Crystal; Space group; Theory; Calculated band gap [eV]
triclinic C₆F₈O₄; P1̄; rVV10; 2.96